DFT results

At the ωB97M-V//ωB97X-D3(BJ) level, formation of the ZrCl4⁻ product ion from gas-phase ZrCl4(OH2)⁻ by H2O loss (remark: not checked against measurements) shows a ΔE of dissociation at 0 K of 0.48 eV.